Relaxed structures from a DFT study of Bi on Si's site at the Frank partial of vacancy type in Si (Fd-3m)

They can include metastable forms and reference structures, such as a clean host or a free molecule. Learned potentials proposed many of the starting structures, and made any amorphous part.

The defect in the dipole's cell (BiSi615, net moment 1 μB), relaxed in r2SCAN:
616
Lattice="21.269 -20.057 -2.2998 19.0102 20.057 1.6686 0 0 15.3992" pbc="T T T"
Si 31.862 -7.055 -0.565
Si 34.047 -6.068 -0.583
Si 34.069 -3.68 -0.599
Si 29.586 -3.19 -0.604
Si 36.296 -2.792 -0.618
Si 29.717 -10.597 -0.451
Si 23.002 -13.382 -0.359
Si 23.03 -11.031 -0.365
Si 25.258 -10.162 -0.396
Si 25.288 -7.804 -0.398
Si 20.736 -7.297 -0.358
Si 27.479 -6.807 -0.439
Si 20.728 -4.99 -0.355
Si 27.501 -4.435 -0.424
Si 22.928 -4.213 -0.366
Si 18.588 -1.135 -0.367
Si 18.45 -17.274 -0.329
Si 20.721 -16.52 -0.341
Si 20.748 -14.171 -0.336
Si 16.188 -13.319 -0.295
Si 16.2 -10.956 -0.289
Si 18.483 -10.339 -0.326
Si 18.497 -8.021 -0.335
Si 14.019 -6.876 -0.289
Si 14.035 -4.543 -0.327
Si 16.34 -4.168 -0.344
Si 22.748 -1.933 -0.294
Si 11.759 -9.704 -0.185
Si 11.73 -7.319 -0.157
Si 24.855 -1.108 -0.222
Si 7.359 -6.046 -0.077
Si 24.842 1.161 -0.131
Si 7.394 -3.63 -0.039
Si 9.663 -2.882 -0.045
Si 2.829 -0.38 0.046
Si 27.123 1.4 0.02
Si 7.316 0.442 0.132
Si 9.55 -0.345 0.242
Si 30.733 0.36 1.081
Si 32.972 -0.433 1.197
Si 30.745 -3.907 1.323
Si 32.918 -2.875 1.305
Si 13.173 -1.365 1.276
Si 39.731 -0.38 1.317
Si 37.494 0.398 1.302
Si 30.728 -6.332 1.369
Si 15.45 -1.137 1.431
Si 30.617 2.922 1.379
Si 32.891 3.657 1.375
Si 32.922 6.08 1.416
Si 26.374 -13.254 1.537
Si 26.4 -10.879 1.523
Si 28.581 -9.881 1.481
Si 28.617 -7.493 1.475
Si 24.124 -7.137 1.535
Si 24.121 -4.809 1.549
Si 26.31 -3.858 1.523
Si 15.429 1.128 1.526
Si 28.54 7.408 1.528
Si 28.513 9.779 1.544
Si 21.869 -17.285 1.581
Si 24.126 -16.486 1.572
Si 17.321 -14.123 1.621
Si 24.146 -14.124 1.563
Si 19.598 -13.422 1.593
Si 19.625 -11.083 1.593
Si 21.879 -10.314 1.564
Si 15.108 -10.094 1.644
Si 21.897 -7.982 1.562
Si 15.106 -7.749 1.629
Si 17.395 -7.242 1.593
Si 17.416 -4.944 1.581
Si 19.633 -4.226 1.573
Si 12.965 -3.652 1.596
Si 19.602 -1.921 1.565
Si 21.743 -1.148 1.626
Si 17.536 1.95 1.599
Si 26.261 6.915 1.622
Si 24.082 10.983 1.62
Si 24.096 13.345 1.628
Si 12.835 -10.644 1.719
Si 26.07 -1.568 1.702
Si 21.698 1.153 1.674
Si 17.358 4.228 1.676
Si 23.941 4.192 1.664
Si 12.776 4.421 1.737
Si 26.243 4.579 1.656
Si 19.557 5.007 1.668
Si 19.548 7.313 1.675
Si 14.994 7.805 1.712
Si 21.786 8.042 1.656
Si 15.028 10.164 1.713
Si 21.801 10.36 1.651
Si 17.255 11.042 1.685
Si 17.286 13.394 1.682
Si 19.54 14.187 1.664
Si 19.571 16.538 1.671
Si 21.843 17.293 1.664
Si 8.41 -6.982 1.837
Si 10.657 -6.364 1.793
Si 10.662 -3.947 1.839
Si 23.84 1.92 1.774
Si 12.804 6.798 1.751
Si 10.567 10.598 1.761
Si 3.982 -3.55 1.914
Si 6.25 -2.797 1.903
Si 3.999 2.803 1.946
Si 10.695 3.147 1.931
Si 6.234 3.662 1.935
Si 6.243 6.056 1.909
Si 8.421 7.056 1.875
Si 6.2 -0.385 2.032
Si 27.686 0.139 2.001
Si 3.964 0.41 1.983
Si 10.568 0.683 2.223
Si 29.718 -0.667 2.944
Si 12.605 -0.116 3.144
Si 34.09 0.402 3.149
Si 34.056 -3.654 3.235
Si 29.591 -3.142 3.228
Si 36.29 -2.789 3.228
Si 36.329 -0.395 3.197
Si 31.87 -7.061 3.29
Si 34.044 -6.051 3.259
Si 34.033 2.818 3.282
Si 36.304 3.569 3.269
Si 29.719 -10.597 3.4
Si 27.481 -6.794 3.41
Si 27.51 -4.416 3.422
Si 16.444 -1.902 3.375
Si 14.224 1.584 3.448
Si 29.62 3.98 3.351
Si 29.621 6.404 3.401
Si 31.867 7.023 3.358
Si 18.442 -17.277 3.518
Si 20.716 -16.523 3.508
Si 20.744 -14.172 3.513
Si 23 -13.382 3.49
Si 23.03 -11.03 3.484
Si 18.48 -10.342 3.523
Si 25.259 -10.158 3.453
Si 18.495 -8.023 3.514
Si 25.29 -7.799 3.451
Si 20.735 -7.299 3.491
Si 20.725 -4.992 3.494
Si 14.033 -4.547 3.522
Si 16.337 -4.171 3.504
Si 22.925 -4.216 3.483
Si 18.584 -1.136 3.476
Si 18.537 1.164 3.527
Si 25.171 10.123 3.539
Si 27.44 10.693 3.481
Si 16.185 -13.323 3.554
Si 16.198 -10.96 3.561
Si 14.016 -6.881 3.559
Si 22.748 -1.936 3.552
Si 24.856 -1.115 3.621
Si 20.678 1.937 3.586
Si 27.316 3.677 3.577
Si 13.976 3.868 3.636
Si 20.648 4.243 3.589
Si 16.164 4.819 3.612
Si 22.864 4.966 3.587
Si 16.161 7.146 3.629
Si 22.885 7.264 3.579
Si 25.172 7.778 3.55
Si 18.387 7.995 3.605
Si 18.406 10.327 3.606
Si 13.888 10.878 3.646
Si 20.658 11.1 3.582
Si 13.919 13.252 3.638
Si 20.686 13.438 3.584
Si 16.143 14.133 3.611
Si 22.962 14.144 3.562
Si 16.168 16.497 3.606
Si 18.425 17.3 3.6
Si 11.758 -9.715 3.662
Si 11.727 -7.327 3.691
Si 24.831 1.151 3.718
Si 11.669 7.493 3.687
Si 11.706 9.882 3.681
Si 7.357 -6.04 3.773
Si 7.393 -3.626 3.812
Si 9.664 -2.881 3.805
Si 9.551 3.894 3.85
Si 9.563 6.324 3.798
Si 2.833 -0.38 3.9
Si 0.59 0.395 3.88
Si 27.109 1.384 3.871
Si 7.37 2.877 3.864
Si 7.317 0.442 3.982
Si 9.551 -0.345 4.091
Si 30.741 0.364 4.914
Si 32.975 -0.429 5.049
Si 13.176 -1.366 5.126
Si 37.461 0.395 5.136
Si 30.725 -6.324 5.211
Si 30.739 -3.892 5.157
Si 32.919 -2.868 5.156
Si 39.71 -0.379 5.158
Si 30.618 2.906 5.233
Si 32.888 3.652 5.225
Si 28.58 -9.879 5.329
Si 28.617 -7.489 5.322
Si 15.453 -1.138 5.281
Si 32.92 6.073 5.266
Si 21.867 -17.285 5.429
Si 24.124 -16.486 5.421
Si 24.146 -14.124 5.411
Si 19.597 -13.423 5.443
Si 26.373 -13.254 5.386
Si 19.623 -11.084 5.442
Si 26.4 -10.878 5.372
Si 21.878 -10.315 5.414
Si 21.896 -7.983 5.411
Si 17.393 -7.244 5.442
Si 24.123 -7.138 5.384
Si 17.413 -4.946 5.43
Si 24.119 -4.811 5.397
Si 19.63 -4.228 5.421
Si 26.308 -3.861 5.37
Si 12.965 -3.653 5.445
Si 19.593 -1.923 5.409
Si 15.431 1.127 5.378
Si 28.551 7.355 5.35
Si 28.52 9.745 5.379
Si 17.319 -14.126 5.47
Si 15.106 -10.097 5.493
Si 15.104 -7.752 5.478
Si 21.732 -1.149 5.466
Si 21.684 1.151 5.519
Si 17.539 1.949 5.452
Si 17.358 4.227 5.527
Si 23.942 4.189 5.509
Si 26.247 4.571 5.499
Si 19.557 5.006 5.519
Si 26.262 6.905 5.467
Si 19.548 7.312 5.525
Si 21.785 8.041 5.507
Si 21.801 10.359 5.502
Si 17.255 11.041 5.535
Si 24.081 10.983 5.471
Si 24.096 13.345 5.479
Si 17.287 13.393 5.533
Si 19.541 14.187 5.514
Si 19.572 16.537 5.522
Si 21.844 17.294 5.514
Si 12.833 -10.649 5.569
Si 10.657 -6.366 5.64
Si 26.056 -1.575 5.552
Si 23.822 1.919 5.614
Si 12.776 4.419 5.585
Si 12.805 6.796 5.598
Si 14.995 7.803 5.562
Si 15.029 10.161 5.564
Si 10.571 10.593 5.614
Si 8.412 -6.987 5.677
Si 10.662 -3.948 5.688
Si 8.423 7.056 5.725
Si 3.983 -3.55 5.763
Si 6.251 -2.796 5.753
Si 27.676 0.125 5.845
Si 3.972 0.411 5.833
Si 4.001 2.804 5.796
Si 10.695 3.146 5.781
Si 6.235 3.663 5.786
Si 6.245 6.057 5.759
Si 6.205 -0.385 5.883
Si 10.568 0.682 6.073
Si 29.716 -0.675 6.761
Si 36.324 -0.396 7.05
Si 12.605 -0.117 6.994
Si 34.083 0.397 7.008
Si 31.872 -7.07 7.126
Si 34.045 -6.054 7.106
Si 34.056 -3.658 7.082
Si 29.594 -3.146 7.073
Si 36.289 -2.791 7.078
Si 34.03 2.814 7.134
Si 36.301 3.567 7.119
Si 29.718 -10.6 7.246
Si 16.449 -1.9 7.227
Si 29.618 3.968 7.206
Si 31.865 7.018 7.208
Si 23.001 -13.381 7.339
Si 23.031 -11.03 7.333
Si 25.259 -10.157 7.302
Si 25.291 -7.798 7.3
Si 20.732 -7.301 7.34
Si 27.482 -6.793 7.259
Si 20.721 -4.995 7.343
Si 27.509 -4.414 7.27
Si 22.919 -4.219 7.329
Si 18.59 -1.136 7.329
Si 14.223 1.583 7.298
Si 29.62 6.394 7.251
Si 27.442 10.685 7.314
Si 18.443 -17.275 7.368
Si 20.717 -16.521 7.358
Si 20.746 -14.171 7.362
Si 16.183 -13.325 7.404
Si 16.197 -10.961 7.41
Si 18.479 -10.343 7.372
Si 18.493 -8.025 7.363
Si 14.018 -6.878 7.408
Si 14.034 -4.545 7.371
Si 16.339 -4.169 7.355
Si 22.724 -1.941 7.395
Si 18.543 1.164 7.381
Si 20.685 1.936 7.443
Si 27.312 3.675 7.425
Si 20.651 4.241 7.439
Si 22.868 4.961 7.435
Si 22.887 7.26 7.428
Si 25.175 7.773 7.398
Si 25.173 10.119 7.386
Si 20.658 11.099 7.432
Si 20.687 13.438 7.434
Si 22.962 14.143 7.411
Si 18.421 17.3 7.448
Si 11.758 -9.71 7.509
Si 11.729 -7.323 7.54
Si 24.824 -1.117 7.457
Si 13.975 3.868 7.487
Si 16.164 4.817 7.462
Si 16.162 7.143 7.479
Si 11.672 7.487 7.537
Si 18.387 7.994 7.455
Si 11.711 9.873 7.529
Si 18.406 10.326 7.455
Si 13.887 10.882 7.492
Si 13.916 13.259 7.48
Si 16.142 14.135 7.459
Si 16.164 16.499 7.453
Si 7.36 -6.047 7.62
Si 24.806 1.15 7.557
Si 9.564 6.322 7.648
Si 7.395 -3.631 7.66
Si 9.664 -2.883 7.654
Si 2.831 -0.38 7.742
Si 0.588 0.394 7.717
Si 27.079 1.384 7.692
Si 7.37 2.877 7.713
Si 9.551 3.893 7.699
Si 7.319 0.442 7.833
Si 9.552 -0.346 7.942
Si 30.726 0.337 8.734
Si 32.966 -0.445 8.908
Si 30.736 -6.35 9.05
Si 30.752 -3.934 8.985
Si 32.92 -2.887 9.009
Si 13.177 -1.366 8.976
Si 39.726 -0.379 9.001
Si 37.486 0.397 8.972
Si 15.454 -1.138 9.131
Si 30.612 2.899 9.095
Si 32.884 3.646 9.077
Si 32.918 6.07 9.117
Si 26.373 -13.256 9.235
Si 26.399 -10.881 9.221
Si 28.581 -9.885 9.177
Si 28.618 -7.499 9.168
Si 24.12 -7.14 9.232
Si 24.113 -4.813 9.244
Si 26.298 -3.863 9.214
Si 15.43 1.128 9.228
Si 28.545 7.384 9.184
Si 28.515 9.764 9.22
Si 21.867 -17.286 9.279
Si 24.125 -16.487 9.27
Si 17.321 -14.122 9.321
Si 24.145 -14.125 9.261
Si 19.599 -13.422 9.292
Si 19.624 -11.083 9.292
Si 21.878 -10.316 9.263
Si 15.112 -10.088 9.342
Si 21.894 -7.984 9.26
Si 15.107 -7.745 9.328
Si 17.397 -7.24 9.292
Si 17.416 -4.942 9.28
Si 19.634 -4.225 9.273
Si 12.966 -3.653 9.295
Si 19.599 -1.92 9.264
Si 21.74 -1.149 9.324
Si 17.538 1.948 9.302
Si 26.264 6.904 9.317
Si 24.082 10.982 9.318
Si 24.097 13.344 9.327
Si 12.838 -10.636 9.417
Si 26.002 -1.583 9.395
Si 21.698 1.151 9.378
Si 17.359 4.227 9.377
Si 23.946 4.186 9.361
Si 12.776 4.42 9.437
Si 26.25 4.567 9.352
Si 19.558 5.005 9.368
Si 19.549 7.312 9.375
Si 14.995 7.803 9.41
Si 21.787 8.04 9.356
Si 15.029 10.161 9.41
Si 21.802 10.359 9.351
Si 17.255 11.041 9.384
Si 17.287 13.393 9.38
Si 19.541 14.187 9.363
Si 19.572 16.537 9.369
Si 21.843 17.293 9.362
Si 8.413 -6.989 9.529
Si 10.658 -6.366 9.49
Si 10.662 -3.948 9.538
Si 23.842 1.915 9.478
Si 12.805 6.796 9.451
Si 10.572 10.586 9.456
Si 3.982 -3.55 9.612
Si 6.251 -2.799 9.602
Si 3.999 2.802 9.645
Si 10.695 3.146 9.631
Si 6.234 3.662 9.634
Si 6.244 6.055 9.607
Si 8.422 7.054 9.573
Si 6.2 -0.386 9.731
Si 27.6 0.124 9.654
Si 3.965 0.409 9.681
Si 10.568 0.682 9.923
Si 29.575 -0.857 10.403
Si 12.605 -0.117 10.844
Si 34.131 0.395 10.838
Si 34.071 -3.68 10.923
Si 29.56 -3.243 10.884
Si 36.297 -2.791 10.925
Si 36.36 -0.396 10.881
Si 31.868 -7.061 10.986
Si 34.049 -6.069 10.952
Si 34.028 2.819 10.991
Si 36.301 3.568 10.972
Si 29.604 4.061 11.029
Si 29.717 -10.598 11.098
Si 25.281 -7.813 11.149
Si 27.469 -6.823 11.105
Si 27.48 -4.458 11.113
Si 16.448 -1.9 11.077
Si 14.223 1.583 11.149
Si 29.612 6.452 11.085
Si 31.87 7.034 11.054
Si 18.446 -17.278 11.218
Si 20.718 -16.523 11.207
Si 20.744 -14.173 11.212
Si 22.999 -13.385 11.189
Si 23.026 -11.035 11.183
Si 18.491 -10.329 11.223
Si 25.254 -10.168 11.152
Si 18.502 -8.013 11.214
Si 20.74 -7.293 11.191
Si 20.728 -4.988 11.194
Si 14.035 -4.545 11.222
Si 16.34 -4.169 11.205
Si 22.927 -4.213 11.183
Si 18.59 -1.136 11.181
Si 18.542 1.164 11.231
Si 25.176 7.776 11.246
Si 25.173 10.121 11.236
Si 27.443 10.683 11.168
Si 16.209 -13.291 11.256
Si 16.212 -10.935 11.261
Si 14.019 -6.878 11.259
Si 22.732 -1.936 11.259
Si 24.835 -1.113 11.332
Si 20.684 1.936 11.292
Si 27.317 3.673 11.281
Si 13.975 3.868 11.337
Si 20.651 4.242 11.289
Si 16.164 4.819 11.312
Si 22.868 4.963 11.284
Si 16.161 7.146 11.328
Si 22.888 7.261 11.277
Si 18.387 7.995 11.304
Si 18.406 10.327 11.305
Si 13.888 10.878 11.339
Si 20.659 11.099 11.281
Si 13.919 13.252 11.325
Si 20.686 13.438 11.283
Si 16.143 14.133 11.308
Si 22.962 14.143 11.26
Si 16.168 16.497 11.3
Si 18.424 17.3 11.295
Si 11.76 -9.708 11.361
Si 11.729 -7.322 11.391
Si 24.85 1.154 11.422
Si 11.669 7.491 11.387
Si 11.707 9.88 11.38
Si 7.359 -6.046 11.47
Si 7.394 -3.63 11.51
Si 9.664 -2.883 11.504
Si 9.55 3.893 11.549
Si 9.562 6.323 11.498
Si 2.828 -0.38 11.595
Si 0.583 0.394 11.571
Si 27.137 1.369 11.565
Si 7.369 2.877 11.563
Si 7.316 0.441 11.681
Si 9.55 -0.346 11.791
Bi 30.769 0.458 12.517
Si 13.176 -1.366 12.826
Si 33.229 -0.549 12.78
Si 37.472 0.394 12.836
Si 30.722 -6.32 12.907
Si 30.733 -3.883 12.852
Si 32.96 -2.928 12.859
Si 39.717 -0.378 12.858
Si 32.93 3.726 12.936
Si 28.58 -9.882 13.029
Si 28.616 -7.494 13.02
Si 15.454 -1.138 12.982
Si 30.613 3.29 13.004
Si 32.948 6.125 12.968
Si 21.868 -17.286 13.13
Si 24.125 -16.487 13.12
Si 24.145 -14.125 13.111
Si 19.603 -13.42 13.144
Si 26.373 -13.255 13.085
Si 19.626 -11.081 13.143
Si 26.399 -10.88 13.072
Si 21.88 -10.315 13.114
Si 21.897 -7.982 13.111
Si 17.399 -7.237 13.142
Si 24.124 -7.14 13.084
Si 17.418 -4.941 13.131
Si 24.119 -4.813 13.098
Si 19.636 -4.224 13.123
Si 26.31 -3.872 13.072
Si 12.966 -3.653 13.145
Si 19.598 -1.919 13.117
Si 15.43 1.128 13.078
Si 28.547 7.381 13.052
Si 28.518 9.761 13.078
Si 17.326 -14.117 13.171
Si 15.114 -10.083 13.195
Si 15.109 -7.741 13.18
Si 21.738 -1.146 13.18
Si 21.701 1.154 13.224
Si 17.538 1.949 13.152
Si 17.359 4.228 13.226
Si 23.943 4.192 13.211
Si 26.246 4.577 13.197
Si 19.558 5.006 13.217
Si 26.263 6.913 13.167
Si 19.549 7.313 13.225
Si 21.787 8.041 13.206
Si 21.802 10.359 13.2
Si 17.254 11.042 13.234
Si 24.082 10.982 13.169
Si 24.097 13.344 13.177
Si 17.285 13.394 13.231
Si 19.54 14.187 13.213
Si 19.571 16.538 13.219
Si 21.843 17.293 13.213
Si 12.841 -10.629 13.271
Si 10.658 -6.365 13.341
Si 26.048 -1.587 13.252
Si 23.845 1.92 13.323
Si 12.775 4.421 13.286
Si 12.804 6.798 13.3
Si 14.994 7.805 13.261
Si 15.027 10.164 13.261
Si 10.569 10.594 13.313
Si 8.412 -6.987 13.38
Si 10.662 -3.947 13.388
Si 8.422 7.055 13.424
Si 3.981 -3.55 13.462
Si 6.251 -2.798 13.452
Si 3.966 0.41 13.532
Si 3.999 2.803 13.495
Si 10.694 3.147 13.481
Si 6.234 3.662 13.484
Si 6.244 6.056 13.458
Si 6.201 -0.386 13.581
Si 27.662 0.107 13.568
Si 10.566 0.682 13.772
Si 29.619 -0.751 14.611
Si 12.603 -0.117 14.692
Si 34.149 0.405 14.738
Si 36.369 -0.396 14.772
Si 34.044 2.826 14.833
Si 36.313 3.573 14.82
Si 16.448 -1.899 14.928
Si 31.872 7.045 14.913
Si 14.22 1.584 14.997
Si 29.594 4.109 14.976
Si 29.607 6.491 14.99
Si 27.443 10.685 15.022
Si 18.545 1.165 15.079
Si 20.687 1.938 15.14
Si 27.306 3.699 15.13
Si 20.651 4.243 15.139
Si 22.867 4.965 15.136
Si 22.887 7.263 15.128
Si 25.175 7.778 15.098
Si 25.172 10.122 15.087
Si 20.658 11.1 15.13
Si 20.686 13.439 15.133
Si 22.962 14.143 15.11
Si 18.423 17.301 15.147
Si 13.974 3.869 15.186
Si 16.163 4.82 15.161
Si 16.161 7.146 15.178
Si 11.669 7.492 15.238
Si 18.386 7.995 15.154
Si 11.707 9.88 15.232
Si 18.406 10.328 15.155
Si 13.887 10.881 15.193
Si 13.916 13.256 15.182
Si 16.142 14.135 15.16
Si 16.166 16.499 15.153
Si 9.562 6.324 15.348
Si 0.584 0.394 15.423
Si 7.369 2.877 15.413
Si 9.55 3.894 15.399
